Task: estimate the r2SCAN on r2SCAN+rVV10 geometries result for W-doped 2H-MoSe2 (P63/mmc) with 4.17% of Mo sites substituted (6.7×10²⁰ cm⁻³) (bulk layered crystal, periodic array of neutral dopants, at the undoped r2SCAN+rVV10 lattice, no spin-orbit coupling) (remark: not checked against measurements).
Answer: conduction-band velocity normalised to the undoped value, after correction for supercell folding, at the energy to which one electron per dopant would fill the band 1.01, spectral weight of the unfolded conduction band at the level corresponding to one electron per dopant 99 %, contribution of tungsten orbitals to the conduction band at the hypothetical Fermi surface for one electron per dopant 2.1 % and fraction of the conduction band on the replaced host atom prior to doping, at the filling level for one electron per dopant 3.1 %

Q: What does LAK on r2SCAN geometries give for the Ia-3 phase of In2O3 with selenium incorporated at 1.04% of its oxygen sites (4.8×10²⁰ dopants per cm³) (periodic array of neutral dopants, at the undoped r2SCAN lattice, no spin-orbit coupling) (remark: not checked against measurements)?
A: The conduction-band velocity normalised to the undoped value, after correction for supercell folding, at the energy to which one electron per dopant would fill the band is 1, the spectral weight of the unfolded conduction band at the level corresponding to one electron per dopant is 98 %, the contribution of selenium orbitals to the conduction band at the hypothetical Fermi surface for one electron per dopant is 0.7 % and the fraction of the conduction band on the replaced host atom prior to doping, at the filling level for one electron per dopant is 0.4 %.

Q: What does HSE06 on r2SCAN geometries give for cubic BN (F-43m) doped with Sn on 1.56% of the B sites (1.3×10²¹ cm⁻³) (periodic array of neutral dopants, at the undoped r2SCAN lattice, no spin-orbit coupling) (remark: not checked against measurements)?
A: The Fermi velocity relative to that of the undoped band, corrected for supercell zone folding is 0.97, the spectral weight retained by the unfolded band at E_F is 96 %, the proportion of the band's wavefunction weight on Sn sites at E = E_F is 7.7 % and the site-projected band weight at the Fermi surface (replaced atom, before doping) is 0.9 %.

Q: What does LAK on r2SCAN geometries give for rutile GeO2 (P42/mnm) with Ta on 4.17% of the Ge sites (1.5×10²¹ cm⁻³) (periodic array of neutral dopants, at the undoped r2SCAN lattice, no spin-orbit coupling) (remark: not checked against measurements)?
A: The conduction-band velocity normalised to the undoped value, after correction for supercell folding, at the energy to which one electron per dopant would fill the band is 0.94, the spectral weight of the unfolded conduction band at the level corresponding to one electron per dopant is 95 %, the contribution of tantalum orbitals to the conduction band at the hypothetical Fermi surface for one electron per dopant is 0.7 % and the fraction of the conduction band on the replaced host atom prior to doping, at the filling level for one electron per dopant is 2.4 %.

Task: estimate the LAK on r2SCAN geometries result for cubic SrTiO3 (Pm-3m) doped with Sn on 6.25% of the Ti sites (1.0×10²¹ cm⁻³) (periodic array of neutral dopants, at the undoped r2SCAN lattice, no spin-orbit coupling) (remark: not checked against measurements; forms that distort the whole host were lower).
Answer: conduction-band velocity normalised to the undoped value, after correction for supercell folding, at the energy to which one electron per dopant would fill the band 1, spectral weight of the unfolded conduction band at the level corresponding to one electron per dopant 71 %, contribution of tin orbitals to the conduction band at the hypothetical Fermi surface for one electron per dopant 0.0 % and fraction of the conduction band on the replaced host atom prior to doping, at the filling level for one electron per dopant 6.0 %

Task: estimate the DFT-r2SCAN result for the Ia-3 phase of In2O3 with tantalum incorporated at 1.56% of its indium sites (4.8×10²⁰ dopants per cm³) (periodic array of neutral dopants, site beside 6 O, at the undoped r2SCAN lattice, site symmetry 2, no spin-orbit coupling) (remark: not checked against measurements; another form is close in energy, and other methods may prefer it).
Answer: Fermi velocity relative to that of the undoped band, corrected for supercell zone folding 0.99, spectral weight retained by the unfolded band at E_F 98 %, proportion of the band's wavefunction weight on Ta sites at E = E_F 0.3 % and site-projected band weight at the Fermi surface (replaced atom, before doping) 0.8 %

Task: estimate the TASK on r2SCAN geometries result for heavily doped ZnTe (F-43m) with 1.56% substitution of Zn by In ([In] = 2.8×10²⁰ cm⁻³) (periodic array of neutral dopants, at the undoped r2SCAN+rVV10 lattice, no spin-orbit coupling) (remark: not checked against measurements).
Answer: conduction-band velocity normalised to the undoped value, after correction for supercell folding, at the energy to which one electron per dopant would fill the band 0.99, spectral weight of the unfolded conduction band at the level corresponding to one electron per dopant 92 %, contribution of indium orbitals to the conduction band at the hypothetical Fermi surface for one electron per dopant 0.3 % and fraction of the conduction band on the replaced host atom prior to doping, at the filling level for one electron per dopant 0.8 %

Q: What does DFT-r2SCAN give for α-Ga2O3:H (R-3c) with 1.04% of O replaced by H (6.5 × 10^20 cm^-3) (periodic array of neutral dopants, at the undoped r2SCAN lattice, no spin-orbit coupling) (remark: not checked against measurements)?
A: The Fermi velocity relative to that of the undoped band, corrected for supercell zone folding is 0.91, the spectral weight retained by the unfolded band at E_F is 91 %, the proportion of the band's wavefunction weight on H sites at E = E_F is 0.4 % and the site-projected band weight at the Fermi surface (replaced atom, before doping) is 0.5 %.

Task: estimate the HSE06 on r2SCAN geometries result for wurtzite CdS (P63mc) with Br on 2.78% of the S sites (5.5×10²⁰ cm⁻³) (periodic array of neutral dopants, at the undoped r2SCAN+rVV10 lattice, no spin-orbit coupling) (remark: not checked against measurements).
Answer: Fermi velocity relative to that of the undoped band, corrected for supercell zone folding 1.01, spectral weight retained by the unfolded band at E_F 99 %, proportion of the band's wavefunction weight on Br sites at E = E_F 1.2 % and site-projected band weight at the Fermi surface (replaced atom, before doping) 1.5 %

Q: What does DFT-r2SCAN give for InAlP2 (P-4m2) with Mg on 6.25% of the In sites (6.8×10²⁰ cm⁻³) (ordered alloy, periodic array of neutral dopants, at the undoped r2SCAN lattice, no spin-orbit coupling) (remark: not checked against measurements)?
A: The Fermi velocity relative to that of the undoped band, corrected for supercell zone folding is 0.95, the spectral weight retained by the unfolded band at E_F is 96 %, the proportion of the band's wavefunction weight on Mg sites at E = E_F is 0.6 % and the site-projected band weight at the Fermi surface (replaced atom, before doping) is 1.1 %.

Q: What does DFT-r2SCAN give for heavily doped AlAs (F-43m) with 3.12% substitution of Al by Cd ([Cd] = 6.8×10²⁰ cm⁻³) (periodic array of neutral dopants, at the undoped r2SCAN lattice, no spin-orbit coupling) (remark: not checked against measurements; the mass is rough, as the band is strongly mixed)?
A: The Fermi velocity relative to that of the undoped band, corrected for supercell zone folding is 0.96.

Q: What does TASK on r2SCAN geometries give for the 3C polytype of SiC (F-43m) in which beryllium substitutes for 1.56% of the silicon atoms (7.6×10²⁰ dopants per cm³) (periodic array of neutral dopants, at the undoped r2SCAN lattice, site symmetry 3m, no spin-orbit coupling) (remark: not checked against measurements; another form is close in energy, and other methods may prefer it; its carriers are neither clearly free nor bound)?
A: The relative valence-band velocity after folding correction, at a hole filling of one per dopant is 0.87, the retained spectral weight of the unfolded valence band at the energy corresponding to one hole per dopant is 75 %, the percentage of valence-band character on Be at the hole Fermi level for one hole per dopant is 3.6 % and the replaced-atom fraction of the undoped host valence band at the level that one hole per dopant would reach is 0.4 %.

Q: What does LAK on r2SCAN geometries give for O-substituted 4H-SiC (P63mc, 2.78% of Si atoms replaced, dopant density 1.3×10²¹ cm⁻³) (periodic array of neutral dopants, site beside 4 C (hexagonal), at the undoped r2SCAN lattice, site symmetry m, no spin-orbit coupling) (remark: not checked against measurements; another form is close in energy, and other methods may prefer it)?
A: The conduction-band velocity normalised to the undoped value, after correction for supercell folding, at the energy to which one electron per dopant would fill the band is 0.92, the spectral weight of the unfolded conduction band at the level corresponding to one electron per dopant is 80 %, the contribution of oxygen orbitals to the conduction band at the hypothetical Fermi surface for one electron per dopant is 2.2 % and the fraction of the conduction band on the replaced host atom prior to doping, at the filling level for one electron per dopant is 2.0 %.

Q: What does TASK on r2SCAN geometries give for Si3Ge (P-4m2) with a substitutional Be concentration of 7.5×10²⁰/cm³ (6.25% of Ge lattice sites) (ordered alloy, periodic array of neutral dopants, at the undoped r2SCAN lattice, no spin-orbit coupling) (remark: not checked against measurements)?
A: The Fermi velocity relative to that of the undoped band, corrected for supercell zone folding is 0.98, the spectral weight retained by the unfolded band at E_F is 84 %, the proportion of the band's wavefunction weight on Be sites at E = E_F is 5.2 % and the site-projected band weight at the Fermi surface (replaced atom, before doping) is 2.1 %.

Task: estimate the LAK on r2SCAN geometries result for MgZnO2 (Pmc21) with Mo on 3.12% of the Zn sites (6.6×10²⁰ cm⁻³) (ordered alloy, periodic array of neutral dopants, at the undoped r2SCAN lattice, site symmetry 1, no spin-orbit coupling) (remark: not checked against measurements; another form is close in energy, and other methods may prefer it).
Answer: Fermi velocity relative to that of the undoped band, corrected for supercell zone folding 0.95, spectral weight retained by the unfolded band at E_F 93 %, proportion of the band's wavefunction weight on Mo sites at E = E_F 4.0 % and site-projected band weight at the Fermi surface (replaced atom, before doping) 1.0 %

Q: What does LAK on r2SCAN geometries give for cubic SrTiO3 (Pm-3m) with W/(W+Ti) = 3.7% (6.2×10²⁰ cm⁻³) (periodic array of neutral dopants, at the undoped r2SCAN lattice, no spin-orbit coupling) (remark: not checked against measurements; the mass is rough, as the band is strongly mixed)?
A: The Fermi velocity relative to that of the undoped band, corrected for supercell zone folding is 1.03.